Simulation summary

1. BaSrNiWO₆ in F4̄3m, temperature: 300, mass of: O, mass: 4.0: Boltzmann equation in r2SCAN+U, with O's mass set to 4 mean width of the phonons, as a share of their frequency, at 300 K by the Boltzmann equation in r2SCAN+U, with one element's mass changed 4.04 %, share of the lattice thermal conductivity that is tunnelling between modes at 300 K by the Boltzmann equation in r2SCAN+U, with one element's mass changed 10.28 %, share of the heat-carrying phonons' scattering that is by four-phonon collisions at 300 K by the Boltzmann equation in r2SCAN+U, with one element's mass changed 22.5 %, free path beyond which half of the heat is carried at 300 K by the Boltzmann equation in r2SCAN+U, with one element's mass changed 8.9 nm
2. magnesium iron tantalum oxide Mg₂FeTa₂O₈ in C2/c, temperature: 300, mass of: Ta, mass: 92.9: Boltzmann equation in r2SCAN+U, with Ta's mass set to 92.9 mean width of the phonons, as a share of their frequency, at 300 K by the Boltzmann equation in r2SCAN+U, with one element's mass changed 1.70 %, share of the lattice thermal conductivity that is tunnelling between modes at 300 K by the Boltzmann equation in r2SCAN+U, with one element's mass changed 12.00 %, share of the heat-carrying phonons' scattering that is by four-phonon collisions at 300 K by the Boltzmann equation in r2SCAN+U, with one element's mass changed 5.0 %, free path beyond which half of the heat is carried at 300 K by the Boltzmann equation in r2SCAN+U, with one element's mass changed 23.8 nm
3. lithium nickel aluminum oxide LiNi₃AlO₅ in C2/m, temperature: 300, mass of: Al, mass: 110.4: Boltzmann equation in r2SCAN+U, with Al's mass set to 110.4 mean width of the phonons, as a share of their frequency, at 300 K by the Boltzmann equation in r2SCAN+U, with one element's mass changed 2.15 %, share of the lattice thermal conductivity that is tunnelling between modes at 300 K by the Boltzmann equation in r2SCAN+U, with one element's mass changed 6.37 %, share of the heat-carrying phonons' scattering that is by four-phonon collisions at 300 K by the Boltzmann equation in r2SCAN+U, with one element's mass changed 11.3 %, free path beyond which half of the heat is carried at 300 K by the Boltzmann equation in r2SCAN+U, with one element's mass changed 60.7 nm
4. vanadium oxide VO in Pmmn, temperature: 300, mass of: O, mass: 162.0: Boltzmann equation in r2SCAN+U, with O's mass set to 162 mean width of the phonons, as a share of their frequency, at 300 K by the Boltzmann equation in r2SCAN+U, with one element's mass changed 0.99 %, share of the lattice thermal conductivity that is tunnelling between modes at 300 K by the Boltzmann equation in r2SCAN+U, with one element's mass changed 0.36 %, share of the heat-carrying phonons' scattering that is by four-phonon collisions at 300 K by the Boltzmann equation in r2SCAN+U, with one element's mass changed 6.5 %, free path beyond which half of the heat is carried at 300 K by the Boltzmann equation in r2SCAN+U, with one element's mass changed 69.6 nm
5. EuCu3O4 in Pm-3n, temperature: 300, mass of: Eu, mass: 87.6: Boltzmann equation in r2SCAN+U, with Eu's mass set to 87.6 mean width of the phonons, as a share of their frequency, at 300 K by the Boltzmann equation in r2SCAN+U, with one element's mass changed 2.70 %, share of the lattice thermal conductivity that is tunnelling between modes at 300 K by the Boltzmann equation in r2SCAN+U, with one element's mass changed 11.00 %, share of the heat-carrying phonons' scattering that is by four-phonon collisions at 300 K by the Boltzmann equation in r2SCAN+U, with one element's mass changed 4.0 %, free path beyond which half of the heat is carried at 300 K by the Boltzmann equation in r2SCAN+U, with one element's mass changed 13.7 nm
6. double perovskite La₂MnTiO₆, temperature: 300, grain: 20, mass of: La, mass: 40.0: Boltzmann equation in r2SCAN+U, with La's mass set to 40 mean width of the phonons, as a share of their frequency, at 300 K by the Boltzmann equation in r2SCAN+U, with one element's mass changed 2.83 %, share of the lattice thermal conductivity that is tunnelling between modes at 300 K by the Boltzmann equation in r2SCAN+U, with one element's mass changed 16.57 %, share of the heat-carrying phonons' scattering that is by four-phonon collisions at 300 K by the Boltzmann equation in r2SCAN+U, with one element's mass changed 7.9 %, free path beyond which half of the heat is carried at 300 K by the Boltzmann equation in r2SCAN+U, with one element's mass changed 21.0 nm
7. magnesium niobium vanadium oxide MgNb₄VO₁₂ in P1, temperature: 300, mass of: Nb, mass: 180.9: Boltzmann equation in r2SCAN+U, with Nb's mass set to 180.9 mean width of the phonons, as a share of their frequency, at 300 K by the Boltzmann equation in r2SCAN+U, with one element's mass changed 2.03 %, share of the lattice thermal conductivity that is tunnelling between modes at 300 K by the Boltzmann equation in r2SCAN+U, with one element's mass changed 6.26 %, share of the heat-carrying phonons' scattering that is by four-phonon collisions at 300 K by the Boltzmann equation in r2SCAN+U, with one element's mass changed 5.3 %, free path beyond which half of the heat is carried at 300 K by the Boltzmann equation in r2SCAN+U, with one element's mass changed 45.3 nm
8. Mn₂CrSbO₆ in R3, temperature: 300, mass of: Mn, mass: 12.0: Boltzmann equation in r2SCAN+U, with Mn's mass set to 12 mean width of the phonons, as a share of their frequency, at 300 K by the Boltzmann equation in r2SCAN+U, with one element's mass changed 1.21 %, share of the lattice thermal conductivity that is tunnelling between modes at 300 K by the Boltzmann equation in r2SCAN+U, with one element's mass changed 2.33 %, share of the heat-carrying phonons' scattering that is by four-phonon collisions at 300 K by the Boltzmann equation in r2SCAN+U, with one element's mass changed 7.3 %, free path beyond which half of the heat is carried at 300 K by the Boltzmann equation in r2SCAN+U, with one element's mass changed 84.5 nm
9. MnTeO₃ in Pnma, temperature: 300, mass of: Te, mass: 79.0: Boltzmann equation in r2SCAN+U, with Te's mass set to 79 mean width of the phonons, as a share of their frequency, at 300 K by the Boltzmann equation in r2SCAN+U, with one element's mass changed 4.17 %, share of the lattice thermal conductivity that is tunnelling between modes at 300 K by the Boltzmann equation in r2SCAN+U, with one element's mass changed 19.35 %, share of the heat-carrying phonons' scattering that is by four-phonon collisions at 300 K by the Boltzmann equation in r2SCAN+U, with one element's mass changed 9.4 %, free path beyond which half of the heat is carried at 300 K by the Boltzmann equation in r2SCAN+U, with one element's mass changed 10.3 nm
10. A-site-ordered perovskite YCu₃Mn₄O₁₂ in Im3̄, temperature: 300, mass of: Y, mass: 300.0: Boltzmann equation in r2SCAN+U, with Y's mass set to 300 mean width of the phonons, as a share of their frequency, at 300 K by the Boltzmann equation in r2SCAN+U, with one element's mass changed 1.70 %, share of the lattice thermal conductivity that is tunnelling between modes at 300 K by the Boltzmann equation in r2SCAN+U, with one element's mass changed 11.00 %, share of the heat-carrying phonons' scattering that is by four-phonon collisions at 300 K by the Boltzmann equation in r2SCAN+U, with one element's mass changed 4.0 %, free path beyond which half of the heat is carried at 300 K by the Boltzmann equation in r2SCAN+U, with one element's mass changed 19.2 nm
11. copper cadmium manganese oxide CuCdMn₂O₆ in C2/m, temperature: 300, mass of: Cd, mass: 200.6: Boltzmann equation in r2SCAN+U, with Cd's mass set to 200.6 mean width of the phonons, as a share of their frequency, at 300 K by the Boltzmann equation in r2SCAN+U, with one element's mass changed 1.33 %, share of the lattice thermal conductivity that is tunnelling between modes at 300 K by the Boltzmann equation in r2SCAN+U, with one element's mass changed 2.99 %, share of the heat-carrying phonons' scattering that is by four-phonon collisions at 300 K by the Boltzmann equation in r2SCAN+U, with one element's mass changed 7.2 %, free path beyond which half of the heat is carried at 300 K by the Boltzmann equation in r2SCAN+U, with one element's mass changed 13.6 nm
12. lithium manganese oxide Li₄Mn₃O₈ in C2/m, temperature: 300, mass of: Li, mass: 1.5: Boltzmann equation in r2SCAN+U, with Li's mass set to 1.5 mean width of the phonons, as a share of their frequency, at 300 K by the Boltzmann equation in r2SCAN+U, with one element's mass changed 2.76 %, share of the lattice thermal conductivity that is tunnelling between modes at 300 K by the Boltzmann equation in r2SCAN+U, with one element's mass changed 5.19 %, share of the heat-carrying phonons' scattering that is by four-phonon collisions at 300 K by the Boltzmann equation in r2SCAN+U, with one element's mass changed 10.9 %, free path beyond which half of the heat is carried at 300 K by the Boltzmann equation in r2SCAN+U, with one element's mass changed 28.4 nm
13. magnesium nickel oxide Mg₃NiO₄ in Pm3̄m, temperature: 300, mass of: Ni, mass: 24.3: Boltzmann equation in r2SCAN+U, with Ni's mass set to 24.3 mean width of the phonons, as a share of their frequency, at 300 K by the Boltzmann equation in r2SCAN+U, with one element's mass changed 0.64 %, share of the lattice thermal conductivity that is tunnelling between modes at 300 K by the Boltzmann equation in r2SCAN+U, with one element's mass changed 1.75 %, share of the heat-carrying phonons' scattering that is by four-phonon collisions at 300 K by the Boltzmann equation in r2SCAN+U, with one element's mass changed 8.7 %, free path beyond which half of the heat is carried at 300 K by the Boltzmann equation in r2SCAN+U, with one element's mass changed 70.6 nm
14. CoP₂O₆ in C2/c, temperature: 300, mass of: O, mass: 4.0: Boltzmann equation in r2SCAN+U, with O's mass set to 4 mean width of the phonons, as a share of their frequency, at 300 K by the Boltzmann equation in r2SCAN+U, with one element's mass changed 6.14 %, share of the lattice thermal conductivity that is tunnelling between modes at 300 K by the Boltzmann equation in r2SCAN+U, with one element's mass changed 25.45 %, share of the heat-carrying phonons' scattering that is by four-phonon collisions at 300 K by the Boltzmann equation in r2SCAN+U, with one element's mass changed 43.3 %, free path beyond which half of the heat is carried at 300 K by the Boltzmann equation in r2SCAN+U, with one element's mass changed 13.5 nm
15. lanthanum molybdenum oxide LaMoO₃ in Pnma, temperature: 300, mass of: La, mass: 88.9: Boltzmann equation in r2SCAN+U, with La's mass set to 88.9 mean width of the phonons, as a share of their frequency, at 300 K by the Boltzmann equation in r2SCAN+U, with one element's mass changed 1.97 %, share of the lattice thermal conductivity that is tunnelling between modes at 300 K by the Boltzmann equation in r2SCAN+U, with one element's mass changed 7.32 %, share of the heat-carrying phonons' scattering that is by four-phonon collisions at 300 K by the Boltzmann equation in r2SCAN+U, with one element's mass changed 8.3 %, free path beyond which half of the heat is carried at 300 K by the Boltzmann equation in r2SCAN+U, with one element's mass changed 31.0 nm
16. Ni₂GeO₄ in Fd3̄m, temperature: 300, grain: 50, mass of: Ge, mass: 300.0: Boltzmann equation in r2SCAN+U, with Ge's mass set to 300 mean width of the phonons, as a share of their frequency, at 300 K by the Boltzmann equation in r2SCAN+U, with one element's mass changed 0.98 %, share of the lattice thermal conductivity that is tunnelling between modes at 300 K by the Boltzmann equation in r2SCAN+U, with one element's mass changed 1.46 %, share of the heat-carrying phonons' scattering that is by four-phonon collisions at 300 K by the Boltzmann equation in r2SCAN+U, with one element's mass changed 3.0 %, free path beyond which half of the heat is carried at 300 K by the Boltzmann equation in r2SCAN+U, with one element's mass changed 328.2 nm
17. gold chromium oxide AuCrO₄ in P1̄, temperature: 300, grain: 50, mass of: Au, mass: 52.0: Boltzmann equation in r2SCAN+U, with Au's mass set to 52 mean width of the phonons, as a share of their frequency, at 300 K by the Boltzmann equation in r2SCAN+U, with one element's mass changed 1.51 %, share of the lattice thermal conductivity that is tunnelling between modes at 300 K by the Boltzmann equation in r2SCAN+U, with one element's mass changed 3.01 %, share of the heat-carrying phonons' scattering that is by four-phonon collisions at 300 K by the Boltzmann equation in r2SCAN+U, with one element's mass changed 4.7 %, free path beyond which half of the heat is carried at 300 K by the Boltzmann equation in r2SCAN+U, with one element's mass changed 48.3 nm
18. magnesium nickel oxide MgNi₄O₈ in R3̄m, temperature: 300, mass of: Mg, mass: 87.6: Boltzmann equation in r2SCAN+U, with Mg's mass set to 87.6 mean width of the phonons, as a share of their frequency, at 300 K by the Boltzmann equation in r2SCAN+U, with one element's mass changed 0.73 %, share of the lattice thermal conductivity that is tunnelling between modes at 300 K by the Boltzmann equation in r2SCAN+U, with one element's mass changed 1.65 %, share of the heat-carrying phonons' scattering that is by four-phonon collisions at 300 K by the Boltzmann equation in r2SCAN+U, with one element's mass changed 3.8 %, free path beyond which half of the heat is carried at 300 K by the Boltzmann equation in r2SCAN+U, with one element's mass changed 48.1 nm
19. tetragonal PbVO₃, temperature: 300, mass of: Pb, mass: 51.0: Boltzmann equation in r2SCAN+U, with Pb's mass set to 51 mean width of the phonons, as a share of their frequency, at 300 K by the Boltzmann equation in r2SCAN+U, with one element's mass changed 1.61 %, share of the lattice thermal conductivity that is tunnelling between modes at 300 K by the Boltzmann equation in r2SCAN+U, with one element's mass changed 1.61 %, share of the heat-carrying phonons' scattering that is by four-phonon collisions at 300 K by the Boltzmann equation in r2SCAN+U, with one element's mass changed 6.3 %, free path beyond which half of the heat is carried at 300 K by the Boltzmann equation in r2SCAN+U, with one element's mass changed 34.1 nm
20. nickel niobium oxide NiNbO₃ in P1̄, temperature: 300, mass of: Nb, mass: 180.9: Boltzmann equation in r2SCAN+U, with Nb's mass set to 180.9 mean width of the phonons, as a share of their frequency, at 300 K by the Boltzmann equation in r2SCAN+U, with one element's mass changed 2.01 %, share of the lattice thermal conductivity that is tunnelling between modes at 300 K by the Boltzmann equation in r2SCAN+U, with one element's mass changed 2.95 %, share of the heat-carrying phonons' scattering that is by four-phonon collisions at 300 K by the Boltzmann equation in r2SCAN+U, with one element's mass changed 3.7 %, free path beyond which half of the heat is carried at 300 K by the Boltzmann equation in r2SCAN+U, with one element's mass changed 64.7 nm
21. lanthanum nickel titanium oxide La₂NiTiO₆ in P2₁/c, temperature: 300, grain: 50, mass of: La, mass: 88.9: Boltzmann equation in r2SCAN+U, with La's mass set to 88.9 mean width of the phonons, as a share of their frequency, at 300 K by the Boltzmann equation in r2SCAN+U, with one element's mass changed 2.73 %, share of the lattice thermal conductivity that is tunnelling between modes at 300 K by the Boltzmann equation in r2SCAN+U, with one element's mass changed 11.12 %, share of the heat-carrying phonons' scattering that is by four-phonon collisions at 300 K by the Boltzmann equation in r2SCAN+U, with one element's mass changed 5.2 %, free path beyond which half of the heat is carried at 300 K by the Boltzmann equation in r2SCAN+U, with one element's mass changed 50.8 nm
22. cadmium manganese oxide Cd₂Mn₃O₈ in C2/m, temperature: 300, mass of: Cd, mass: 300.0: Boltzmann equation in r2SCAN+U, with Cd's mass set to 300 mean width of the phonons, as a share of their frequency, at 300 K by the Boltzmann equation in r2SCAN+U, with one element's mass changed 1.12 %, share of the lattice thermal conductivity that is tunnelling between modes at 300 K by the Boltzmann equation in r2SCAN+U, with one element's mass changed 2.82 %, share of the heat-carrying phonons' scattering that is by four-phonon collisions at 300 K by the Boltzmann equation in r2SCAN+U, with one element's mass changed 5.9 %, free path beyond which half of the heat is carried at 300 K by the Boltzmann equation in r2SCAN+U, with one element's mass changed 68.6 nm
23. RaCu2O3 in Cmmm, temperature: 300, mass of: Ra, mass: 87.6: Boltzmann equation in r2SCAN+U, with Ra's mass set to 87.6 mean width of the phonons, as a share of their frequency, at 300 K by the Boltzmann equation in r2SCAN+U, with one element's mass changed 2.45 %, share of the lattice thermal conductivity that is tunnelling between modes at 300 K by the Boltzmann equation in r2SCAN+U, with one element's mass changed 3.71 %, share of the heat-carrying phonons' scattering that is by four-phonon collisions at 300 K by the Boltzmann equation in r2SCAN+U, with one element's mass changed 8.2 %, free path beyond which half of the heat is carried at 300 K by the Boltzmann equation in r2SCAN+U, with one element's mass changed 17.7 nm
24. GdH₂Br in R3̄m, temperature: 300, mass of: H, mass: 19.0: Boltzmann equation in r2SCAN+U+rVV10, with H's mass set to 19 mean width of the phonons, as a share of their frequency, at 300 K by the Boltzmann equation in r2SCAN+U, with one element's mass changed 1.55 %, share of the lattice thermal conductivity that is tunnelling between modes at 300 K by the Boltzmann equation in r2SCAN+U, with one element's mass changed 2.35 %, share of the heat-carrying phonons' scattering that is by four-phonon collisions at 300 K by the Boltzmann equation in r2SCAN+U, with one element's mass changed 4.6 %, free path beyond which half of the heat is carried at 300 K by the Boltzmann equation in r2SCAN+U, with one element's mass changed 24.9 nm